F$_{18}$Li$_3$Ni$_4$ [#146]
functional: r2SCAN+U
formation energy per atom: -1.99 eV atom⁻¹

caesium tin iodide [#12]
functional: r2SCAN+rVV10
formation energy per atom: -1.01 eV atom⁻¹

N$_2$Ta$_3$Zr [#157]
functional: r2SCAN meta-GGA
formation energy per atom: -1.12 eV atom⁻¹

Br$_3$Cl$_3$MgZr [#162]
functional: DFT (PBE)
formation energy per atom: -1.59 eV atom⁻¹

GeNi$_3$P$_2$ [#36]
functional: r2SCAN meta-GGA
formation energy per atom: -0.39 eV atom⁻¹

C$_3$CoMnN$_3$ [#2]
functional: r2SCAN meta-GGA
formation energy per atom: 0.14 eV atom⁻¹

BaCu2TiSe4 [Pbcm]
functional: HSEsol
formation energy per atom: -1.22 eV atom⁻¹

NaCrBr3 [P21/c]
functional: r2SCAN+rVV10
formation energy per atom: -1.28 eV atom⁻¹

CsF$_3$In [#225]
functional: r2SCAN+rVV10
formation energy per atom: -2.77 eV atom⁻¹

Co$_{11}$Ge$_5$Mn$_4$ [#166]
functional: r2SCAN meta-GGA
formation energy per atom: -0.23 eV atom⁻¹

FePO4·H2O [C2/c]
functional: r2SCAN+U+rVV10
formation energy per atom: -1.84 eV atom⁻¹

AlBNb [#63]
functional: DFT (PBE)
formation energy per atom: -0.54 eV atom⁻¹

BaO$_6$PtTe [#149]
functional: r2SCAN meta-GGA
formation energy per atom: -1.56 eV atom⁻¹

Ag2SnSeS2 [Cc]
functional: DFT (PBE)
formation energy per atom: -0.24 eV atom⁻¹

BFeNdRh$_3$ [#191]
functional: r2SCAN meta-GGA
formation energy per atom: -0.59 eV atom⁻¹

boron trihydride [#14], spin-restricted
functional: DFT (PBE)
formation energy per atom: -0.04 eV atom⁻¹

B$_2$Os$_2$Sc [#70]
functional: r2SCAN meta-GGA
formation energy per atom: -0.45 eV atom⁻¹

AlCo$_2$Zr [#225]
functional: DFT (PBE)
formation energy per atom: -0.53 eV atom⁻¹

KO$_5$TcV [#15]
functional: r2SCAN+U
formation energy per atom: -2.17 eV atom⁻¹

B$_2$InTi$_2$ [#187]
functional: r2SCAN meta-GGA
formation energy per atom: -0.80 eV atom⁻¹

CuNiO$_6$Te$_2$ [#14]
functional: r2SCAN+U
formation energy per atom: -1.08 eV atom⁻¹

BrIrSe [#148]
functional: r2SCAN+rVV10
formation energy per atom: -0.33 eV atom⁻¹

GaRu$_3$Th$_2$ [#166]
functional: r2SCAN meta-GGA
formation energy per atom: -0.49 eV atom⁻¹

Au$_5$CsRb$_4$ [#87]
functional: DFT (PBE)
formation energy per atom: -0.27 eV atom⁻¹